Simulation summary

CrFeIr2 in Pmmm (+3% biaxial strain in the (001) plane, other dimensions held) was studied in PBEsol (remark: doubtful), where its magnetization M equals 0.50 μB per atom. Mn1 Pd5 in Amm2 was studied in PBEsol, where its magnetization M equals 0.00 μB per atom. Ag1 F6 Tl1 V1 in F-43m (-3% (111) biaxial strain) was studied in PBEsol, where its magnetization M equals 0.11 μB per atom. Within rev-vdW-DF2, Cl1 I3 Mo1 in P63mc (at the lattice parameters of HfClI3) is found to have a magnetization M of 0.40 μB per atom.